First-principles data

1. Nb2WCN2 in Amm2, No. 38: AM05 DOS within ~0.2 eV of EF 0.130 states/eV per atom
2. Cu3CsSe2 in P-3m1, No. 164: PBEsol elastic-constant Debye temperature TD 154.8 K
3. ZrNa2F6 in P-31m, No. 162: AM05 (remark: doubtful) hole effective mass mh* harmonically averaged over directions 8.256 m_e
4. HgMg3O4 in C2/m, No. 12: mBJ hole effective mass mh* harmonically averaged over directions 1.374 m_e
5. Ni2TaSi2 in I4/mmm, No. 139: PET-OMAD-S (machine-learned potential) bulk modulus K 204 GPa
6. ZnYSi in I41md, No. 109: SevenNet-l3i5 (machine-learned potential) polycrystalline shear modulus in the Voigt-Reuss-Hill approximation 39.09 GPa, E_Hill 101.7 GPa, C11 127.2 GPa, C12 56.53 GPa, C13 61.55 GPa, C33 154.9 GPa
7. Pd7Ti in Fm-3m, No. 225: optB86b-vdW DOS within ~0.2 eV of EF 1.115 states/eV per atom
8. Al4InSbAs4 in Imm2, No. 44, (001) biaxial strain, ε = +1.5%: PET-OMat-S (machine-learned potential) V/N 26.3 A^3/atom
9. Ti4CN3 in Cmmm, No. 65: AM05 DOS within ~0.2 eV of EF 0.360 states/eV per atom
10. Zn3Ba2 in Immm, No. 71, in the Ca2Zn3 lattice: PBEsol electron-phonon coupling constant λ 0.738, electron mean free path (EMFP) at 300 K 3.589 nm
11. Cd4Mg2S3Se3 in Cm, No. 8: MACE-MPA-0 (machine-learned potential) lowest zone-center optical phonon frequency (negative if imaginary) 41.60 cm^-1
12. ZnHgSe2 in R3m, No. 160: MACE-MPA-0 (machine-learned potential) lowest zone-center optical phonon frequency (negative if imaginary) 18.51 cm^-1